Calculated properties

hydroxylated monoclinic HfO2(-111), with 2.3 terminal OH and 2.3 bridging OH per nm², gain peak (mostly the antisymmetric deformation of CH3 bonded to S) in the infrared difference spectrum (after less before, reacting groups only, field normal to the surface, 20 cm-1 line width) of the step OH* + MeSO3H → O3SMe* + H2O, 1.3 nm² cell / r2SCAN+rVV10 (remark: such values missed their lab check in r2SCAN+rVV10; the product may have lower forms) / harmonic wavenumber: 1443 cm-1
non-crystalline HfSiO4, reaction Si-O + CH3OH → Si-OCH3 + H-O of one molecule with one Si-O bond, single site chosen for a low-energy product: bond length 1.59 Å, Si under attack bound to 4 O, departing O bound to 1 Si and 1 Hf with a bond angle of 103° / r2SCAN on r2SCAN+rVV10 geometries (remark: the same calculation in r2SCAN+rVV10 missed its lab check on reaction energies; a learned potential made the glass; other bonds change too; the search is unsure in glasses with a metal) / reaction energy (from the free gas and the empty glass, negative if favourable): -0.59 eV
non-crystalline In–Ga–Zn oxide with [In]:[Ga]:[Zn] = 1:2:1, Zn atom (bonded to 5 O; 3.62 Å from the defect) at an O vacancy (charge 0; the missing O was bonded to 1 In and 2 Ga; nearest metals Ga at 1.6 Å, Ga at 1.6 Å, In at 2.9 Å, Ga at 3.1 Å and Zn at 3.1 Å) / HSE06 on r2SCAN geometries (remark: such values missed their lab check; a learned potential made the glass) / quadrupole coupling C_Q of ⁶⁷Zn: -23.5 MHz
hydroxylated α-Al2O3(1-102) surface, 4.1 terminal OH groups and 4.1 bridging OH groups per nm², ordered monolayer of the aminosilane C22H49NSi (O-H* + R-SiMe2(NMe2) → O-SiMe2R* + HNMe2, R = octadecyl), molecular coverage 2.05 nm⁻², 1 per periodic cell / rev-vdW-DF2 / number of gauche bonds in the tails: 0 per cell / mean number of bonds to the surface: 1 per molecule / bond length from the molecule's Si to the surface's O: 1.66 Å
aqueous cleavage of the Si-O bond of Si(OSiH3)2(CH3)-OSiH3 (a cluster model of a low-k organosilicate) by water (helped by acetic acid), microsolvated by 3 extra waters, 1 mol/L etchant, associative route / ωB97M-V/SMD//B3LYP-D4 (remark: this method missed its lab check) / Gibbs energy barrier at 25 °C (largest rise from the reactants or any minimum reached first): 97.0 kJ/mol / log10 of the Eyring rate per bond in s⁻¹ (25 °C, 1 mol/L of etchant): -4.2 / log10 of the second-order Eyring rate constant per bond in L mol⁻¹ s⁻¹ (25 °C, dilute limit): -4.2
single As vacancy near where Al2O3 meets the Ga-terminated (001) face of GaAs, d = 1.7 Å from interface 1 on the GaAs side, upper GaAs (001) face with cation termination contacting Al2O3, 4×Ga coordination / HSE (remark: one site in one model) / net spin moment (charge state -1): 0.00 μB / shortest distance across the vacancy, Ga-Ga (charge state -1): 2.54 Å
InF3(01-12) facet, reaction In(en)* + 3 F* → In vacancy + InF3(en)(g) (en = ethylenediamine) at a top In atom (originally bonded to 6 F), simulation cell with a 1.17 nm² cross-section parallel to the surface / HSE06-D3(BJ)//r2SCAN+rVV10 (remark: not checked against measurements) / desorption energy of the etch product: 5.18 eV
amorphous ZrF4, reaction Zr* + F* + C2H6(g) → Zr(C2H5)* + HF(g) at a top Zr atom (originally bonded to 6 F), 1.39 nm² cell / RPBE//r2SCAN+rVV10 (remark: not checked against measurements; one site of one small amorphous model) / reaction energy of the ligand's uptake: 2.38 eV
near-interfacial V_O defect with one F atom added, a-La2O3 on a-SiO2, depth in a-La2O3 = 1.8 Å, relative to interface 1 / HSE (remark: one site in one model) / net spin moment (charge state -1): 0.00 μB / length of the F atom's shortest bond, to La (charge state -1): 2.433 Å / intrinsic atomic orbital (IAO) charge of the F atom (charge state -1): -0.51 e / largest Hirshfeld spin of one atom, on La (charge state -1): 0.14 μB
monoclinic Ga2O3, complex of a zinc atom occupying a gallium lattice site and a chlorine atom occupying an oxygen lattice site (Zn_{Ga}–Cl_{O}), ground-state configuration in each charge state / DD-r2SCAN (remark: not checked against measurements) / relaxation volume (charge +1, Fermi level at the valence band top): 12.8 Å³ / relaxation volume (charge +1, Fermi level at the conduction band bottom): 20.0 Å³
a Si vacancy near the interface of HfO2/SiO2 on Si(001), 7.2 Å into the Si from interface 1, the upper (001) face of Si against SiO2, at a site bonded to 4 Si / HSE (remark: one site in one model; the defect moves or rebonds away from this site) / net spin moment (charge state -1): 1 μB / shortest distance across the vacancy, Si-Si (charge state -1): 2.42 Å / largest Hirshfeld spin of one atom, on Si (charge state -1): 0.44 μB
elementary step AlH(CH3)2Cl* + * → Al(CH3)2Cl* + H* on Ni2Al3(10-11) with Al termination / rev-vdW-DF2 / Al-H distance in the transition state (breaking bond): 2.74 Å / magnitude of the transition state's imaginary frequency (rigid slab): 338 cm-1 / net Bader charge on the adsorbate in the transition state: -1.30 e / zero-point correction to the forward barrier: -0.08 eV
amorphous In-Ga mixed oxide with a molar In-to-Ga ratio of 2:1, Ga atom (bonded to 4 O; 3.94 Å from the defect) at an O vacancy holding one H (charge +1; as H on metal; the missing O was bonded to 1 In and 2 Ga; nearest metals Ga at 1.8 Å, Ga at 2.0 Å, In at 2.6 Å, In at 3.3 Å and In at 3.3 Å) / r²SCAN (remark: such values missed their lab check; a learned potential made the glass) / quadrupole coupling C_Q of ⁷¹Ga: 28.8 MHz / field-gradient asymmetry η: 0.59
pristine rutile TiO2(110) after substitution of 2 Br for each of 5.2 O/nm², simulation cell with a 1.15 nm² cross-section parallel to the surface / HSE06//r2SCAN+rVV10 (remark: a rebuilt layer, which a real surface needn't reach; sensitive to the slab's thickness) / shift of the vacuum level from the unmodified surface (against the potential deep in the slab): 0.96 eV
amorphous In-Zn oxide (In:Zn = 1:3), O atom (bonded to 3 In and 1 Zn; 2.78 Å from the defect) at interstitial H (charge -1; as a hydroxyl; nearest metals In at 2.4 Å, In at 2.5 Å, Zn at 2.6 Å, Zn at 2.8 Å and In at 3.0 Å) / HSE06 on r2SCAN geometries (remark: such values missed their lab check; a learned potential made the glass; it may ionize in a larger cell; metals trap two of the electrons, and in HSE06 such forms are almost never as stable as charge +1) / quadrupole coupling C_Q of ¹⁷O: 4.53 MHz
non-crystalline In–Ga–Zn oxide with [In]:[Ga]:[Zn] = 1:4:1, O atom (neighbours Ga at 1.85 Å (which has 5 O), Ga at 1.93 Å (5 O), In at 2.11 Å (5 O)), pristine structure from quench run 7, 1 eV line broadening, absolute energy scale set by the measured peak of ZnO / r2SCAN with a full core hole (remark: such values missed their lab check; a learned potential made the glass) / onset of the O K-edge absorption (where the cross-section reaches 0.25 Mb): 532.06 eV / centroid of the O K-edge absorption (over 528 to 548 eV): 538.61 eV / peak energy of the O K-edge absorption (1st of 3 peaks): 534.9 eV / peak energy of the O K-edge absorption (2nd of 3 peaks): 536.8 eV / peak energy of the O K-edge absorption (3rd of 3 peaks): 543.8 eV
ordered Ga0.25Al0.75P in P-43m, cubic, copper atom occupying a gallium lattice site (Cu_{Ga}), ordered compound, μi set to the pure elements / rev-vdW-DF2 with HSE06 band edges (remark: not checked against measurements) / formation energy with Fermi level in mid gap: 2.01 eV / most stable charge with Fermi level in mid gap: -1 e
amorphous Ga-Zn mixed oxide with a molar Ga-to-Zn ratio of 5:1, Ga atom (with a share of the trapped electrons; neighbours O at 1.86, 1.93 and 1.94 Å; nearest metal Ga at 2.51 Å; 2.6 Å from the defect) at interstitial H (charge -1; as a hydroxyl; nearest metals Zn at 2.5 Å, Ga at 2.5 Å, Ga at 2.5 Å, Ga at 2.6 Å and Ga at 2.8 Å) / r²SCAN (remark: not checked against measurements; a learned potential made the glass; metals trap two of the electrons; includes a lasting rearrangement of the glass; without the cell's charged background, about 0.2 eV higher per unit of positive charge; with the core hole its sign may differ) / initial-state Ga 1s binding-energy shift (relative to its element's mean in the defect-free film): 0.24 eV / initial-state Ga 1s binding-energy shift (relative to the same atom without the defect): 0.23 eV
the reaction RhCl(CO)2* → RhCl(CO)* + CO* on Si-terminated MnP-type RhSi(011) (axes b < a < c) precovered with 20.2 Rh per nm², 1.58 nm² cell / harmonic transition-state theory on r2SCAN+rVV10//rev-vdW-DF2 (remark: the same calculation in rev-vdW-DF2 missed its lab check on clean surfaces' barriers; the surface itself rearranges; may be too fast, as any rise to the separated fragments isn't counted) / log10 of the reaction probability per collision from the gas (300 °C): 0.0
amorphous In-Zn oxide (In:Zn = 1:2), O atom (of a hydroxyl; neighbours Zn at 1.99 Å (which has 3 O), In at 2.17 Å (6 O), In at 2.30 Å (6 O); H at 1.025 Å; 1.03 Å from the defect) at interstitial H (charge -1; as a hydroxyl; nearest metals Zn at 2.3 Å, Zn at 2.5 Å, In at 2.6 Å, In at 2.6 Å and In at 2.8 Å) / r2SCAN ΔSCF (remark: a learned potential made the glass; it may ionize in a larger cell; metals trap two of the electrons, and in HSE06 such forms are almost never as stable as charge +1; includes a lasting rearrangement of the glass; without the cell's charged background, about 0.2 eV higher per unit of positive charge) / core-level O 1s binding-energy shift (relative to its element's mean in the defect-free film): 1.18 eV
RhCp(C2H4)2/H2O thermal ALD process for Rh on Rh(100), doses: 10 Pa for 2 s then 100 Pa for 10 s, with 5 s purges / a mean-field microkinetic model on r2SCAN+rVV10//rev-vdW-DF2 (worse than guessing on published processes) (remark: this model missed its lab check; the precursor already loosens a ligand as it lands; the model has no sink for the precursor's carbon, so any that stays limits growth; saturation is unsure, as dense layers rebuild the surface; self-limited growth) / net Rh growth per cycle (300 °C): 1.6 atoms/nm² / net Rh growth per cycle (400 °C): 1.9 atoms/nm²
ZrSiO4 in I41/amd, interstitial Mn / DD-RSH-CAM (remark: a lower state may be missing; less sure for a partly filled d or f shell; this method missed its lab check) / transition level above valence band (+1/0): 6.09 eV / transition level below conduction band (+1/0): 1.91 eV
•N≡Ga3 dangling bond with an added H, near the interface of Al2SiO5 on GaN(0001), 1.2 Å inside GaN from interface 2, Al2SiO5/GaN on the (000-1) N face / HSE (remark: one site in one model; a metastable level; a lower structure may be missing; involves a charge at which the stack's own anions bond to each other; the carrier is trapped on other atoms nearby; this method missed its lab check) / transition level above valence band of GaN (+2/+1): 0.18 eV
Co(0001) (clean surface), surface Co atom (bonded to 9 Co, and to B of the adsorbate; level with the adsorbate-free surface's top heavy atom) beside the adsorbed product of the step BH3 → BH2* + H*, areal coverage of 1.19 per square nanometer / r2SCAN on r2SCAN+rVV10 geometries (remark: the product may have lower forms) / Bader charge of Co (ground state): -0.01 e / Bader charge of Co (with the core hole, counting its charge): -0.11 e / local spin moment of Co (ground state): 1.71 μB / local spin moment of Co (with the core hole): 0.40 μB
h-BN in P63/mmc, Mg on B's site next to N on B's site, at the measured lattice, charge 0, spin 1/2, about C1 symmetry, nucleus: Mg with 4 N at 1.88 to 2.20 Å, part of the defect, 2.83 Å from the atom with the most spin / PBEsol on HSE06 geometries (remark: the isotropic part lacks core polarization) / isotropic ²⁵Mg hyperfine coupling a: -2.81 MHz / axial ²⁵Mg hyperfine coupling b (A∥ = a + 2b): -0.41 MHz
pristine rutile SnO2(110) after substitution of 2 Br for each of 4.7 O/nm², reaction O(surface) + Br2(g) → 2 Br(surface) + 1/2 O2(g), simulation cell with a 1.29 nm² cross-section parallel to the surface / HSE06//r2SCAN+rVV10 (remark: not checked against measurements; sensitive to the slab's thickness) / mean reaction energy (from zero up to this coverage): 0.37 eV
OsAl in Pm-3m, cubic, solute Cd atoms, rich limits from the elemental reference phases or the onset of spontaneous vacancy formation, neglecting secondary compound phases / optB86b-vdW on r2SCAN geometries (remark: the same calculation in r2SCAN missed its lab check; this route is in doubt) / equilibrium activation energy of diffusion by Os vacancies, from its most stable site (Os-rich): 4.06 eV / equilibrium activation energy of diffusion by Al vacancies, from its most stable site (Os-rich): 6.83 eV / equilibrium activation energy of diffusion by Os vacancies, from its most stable site (Al-rich): 3.32 eV / equilibrium activation energy of diffusion by Al vacancies, from its most stable site (Al-rich): 9.04 eV
amorphous Ga-Zn oxide (Ga:Zn = 2:1), O atom (bonded to 2 Ga and 1 Zn; 2.35 Å from the defect) at interstitial H (charge -1; as H on metal; nearest metals Ga at 1.6 Å, Ga at 2.0 Å, Ga at 2.5 Å, Ga at 3.1 Å and Zn at 3.4 Å) / r²SCAN (remark: not checked against measurements; a learned potential made the glass; usually not the lowest form at this charge; without the cell's charged background, about 0.2 eV higher per unit of positive charge; with the core hole its sign may differ) / initial-state O 1s binding-energy shift (relative to its element's mean in the defect-free film): -0.14 eV / initial-state O 1s binding-energy shift (relative to the same atom without the defect): -0.19 eV
AlN(10-10), with one OH on each top Al and one H on each top N, band of the N-H stretch of hydrogen-bonded NH bonded to three Al (one mode per cell) at the reacting site after the step O-H* + HfCl4 → O-HfCl3* + HCl, 0.9 nm² cell / GGA-PBEsol (remark: not checked against measurements; the product may have lower forms) / infrared intensity (per cell, field normal to the surface): 31 km/mol
non-crystalline In–Ga–Zn oxide with [In]:[Ga]:[Zn] = 2:1:2, Ga atom (with a share of the trapped electrons; neighbours O at 1.92, 1.94 and 1.97 Å; nearest metal Zn at 2.41 Å; 1.82 Å from the defect) at an O vacancy holding one H (charge -1; as H on metal; the missing O was bonded to 1 In, 1 Ga and 1 Zn; nearest metals Ga at 1.8 Å, Zn at 1.9 Å, Zn at 2.5 Å, In at 2.7 Å and Ga at 3.6 Å) / r²SCAN (remark: such values missed their lab check; a learned potential made the glass; it may ionize in a larger cell; metals trap two of the electrons, and in HSE06 such forms are almost never as stable as charge +1) / quadrupole coupling C_Q of ⁷¹Ga: -27.2 MHz / field-gradient asymmetry η: 0.42
second transition state in the aqueous cleavage of the B-O bond of B(OH)2-OSi(OH)3 (a cluster model of borosilicate glass) by HF2⁻, 2 further explicit waters, etchant at 1 mol/L, associative path; at this point: B-O breaks and H transfer / ωB97M-V/SMD//B3LYP-D4 / B-O Wiberg bond order (bond to the leaving group): 0.29 / intrinsic atomic orbital charge on the central B: 0.98 e / intrinsic atomic orbital charge on the leaving O: -0.86 e
MgF2(110) facet, ligand transfer F* + AlCl(CH3)2 → CH3* + AlFCl(CH3), which hands CH3 to a top Mg atom (originally bonded to 5 F; already with 1 CH3 in place of as many F), simulation cell with a 1.58 nm² cross-section parallel to the surface / r2SCAN+rVV10 (remark: not checked against measurements) / adsorption energy before reaction (negative if bound): -1.99 eV